Formula	Symmetry	System	Theory	Remark	Result
V6MoAl	Pm-3	Sn_Al, site fraction 1/4	r²SCAN+D3(BJ)-ATM	-	electronic DOS in a window of about ±0.4 eV centered on the Fermi energy 0.965 states/eV per atom
TiNbCN	I4_1md	Mo_Nb, site fraction 1/8	PET-OMat-S (machine-learned potential)	-	energy of substitution 1.28 eV
Yb3InC	Pm-3m	Mg_In, site fraction 1/8	HSE06	-	energy of substitution 0.67 eV
Pd4Au	Immm	-	HSE06	doubtful: it includes the strain energy of another functional's geometry	ΔHf -0.05 eV per atom
BaZn (110)	Pm-3m	d_slab = 11.3 Å	vdW-DF3-opt1	doubtful: it includes the strain energy of another functional's geometry	surface formation energy 0.57 J m-2
YAg7Al5	C2	neutral Ag-on-Al antisite (site 3 of 3), 26-atom cell	r²SCAN	-	electronic DOS in a window of about ±0.4 eV centered on the Fermi energy 0.308 states/eV per atom
Tl2Pb2Se3	C2/m	(110) surface, 12.4 Å film	GAM	-	calculated smallest valence-to-conduction band gap at the same k-point 1.210 eV
TaNb3P4	P1	Zr_Ta, site fraction 1/4	rev-vdW-DF2	-	calculated electronic gap between occupied and empty levels 0.000 eV
K3H2GeNO3	P-1	Bi_Ge, site fraction 1/4	PBEsol	-	net spin magnetic moment per cell 1 Bohr magnetons; largest local magnetic moment (spin contribution) 0.215 Bohr magnetons
Ba3Ir4In4	I-42m	Va_Ir⁰, 33-atom host supercell	HSE06	-	electronic DOS in a window of about ±0.4 eV centered on the Fermi energy 0.531 states/eV per atom
ferroelectric lithium tantalate	-	Ga_Li, site fraction 1/8	r²SCAN	doubtful: the moment doesn't fit the electron count, so bands are partly filled on this k-mesh	net spin magnetic moment per cell 0.741 Bohr magnetons; largest local magnetic moment (spin contribution) 0.067 Bohr magnetons
SrMg2Rh2	I4/mmm	Ca substituting for Mg, 5.56% Ca	TM	-	electronic DOS in a window of about ±0.4 eV centered on the Fermi energy 0.556 states/eV per atom
ZrPt4Au4	I4/mmm	-	MACE-MPA-0 (machine-learned potential)	-	ΔHf -0.32 eV per atom
LaRhNiAl2	P4/nmm	(100) surface, 6.4 Å film	HSEsol	doubtful: it includes the strain energy of another functional's geometry	surface formation energy 1.60 J m-2
Zr8C3N4O	R-3m	Ge_C, site fraction 1/6	PBEsol	-	energy of substitution 3.57 eV
Co7Pd3	P-6m2	-	r²SCAN+rVV10	-	ΔHf 0.08 eV per atom
ZrTeS4	C2/m	2D sheet, number of layers: 5	LDA	-	calculated smallest valence-to-conduction band gap at the same k-point 0.982 eV
KBiTe2	R-3m	(10-10) surface, 7.8 Å film	r²SCAN	-	average distance from each atom to its closest neighbor 3.057 Å; film thickness (nucleus to nucleus) 8.852 Å; shortest interatomic contact 2.862 Å
BaCaMg2Bi4	Imma	-	SevenNet-0 (machine-learned potential)	-	ΔHf -0.60 eV per atom
MgPd5Ag4 (101)	P4/mmm	d_slab = 6.2 Å	r²SCAN	-	electronic DOS in a window of about ±0.2 eV centered on the Fermi energy 0.370 states/eV per atom
VNi2Zn (110)	P4/mmm	d_slab = 5.4 Å	HSE06	-	vacuum work function 4.35 eV
Co2MoSi3	R3m	-	optB86b-vdW	doubtful: the gap is so narrow that the bands may be inverted	orientationally averaged effective hole mass (harmonic average) 0.941 m0
Hf3Te2	I4/mmm	Au_Hf (13-fold site), site fraction 1/15	r²SCAN+rVV10	-	unit-cell edge length a 3.690 Å; lattice constant c 18.26 Å; ⟨d⟩ from the doped site to its 13 NNs 3.276 Å; relative change in volume per atom 0.472 %
IrSn	P-3m1	Pb substituting for Ir, 1 in 18	HSE06	doubtful	energy of substitution 1.85 eV
vanadium(III) oxyfluoride (VOF)	Pnma	-	HISS	-	calculated Eg 4.50 eV
ZrCrB	P4/nmm	Va_Cr⁰, 24-atom host supercell	r²SCAN	-	average nearest-neighbor outward relaxation at the defect site 0.003 Å; maximum displacement of a host atom from its unrelaxed position 0.109 Å
La2ZrRuAs2O2	P-4m2	-	r²SCAN+rVV10	-	electronic DOS in a window of about ±0.4 eV centered on the Fermi energy 0.269 states/eV per atom
HCoO2 (10-10)	R-3m	d_slab = 5.8 Å	r²SCAN+rVV10	-	vacuum work function 5.92 eV
Sn3Ge13	Cm	-	HSE06	-	calculated electronic gap between occupied and empty levels 0.138 eV
rhombohedral barium bismuthate	-	-	rMS-RPBEl	-	ΔHf -1.67 eV per atom
sodium nickel oxide (NaNiO2)	P2_1/c	(010) surface plane, d_slab = 6.0 Å	PBEsol	-	net magnetic moment μ 0.25 μ_B/atom
CaPtPdGa2	I-4m2	Al_Ga, site fraction 1/10	HISS	-	electronic DOS in a window of about ±0.4 eV centered on the Fermi energy 0.397 states/eV per atom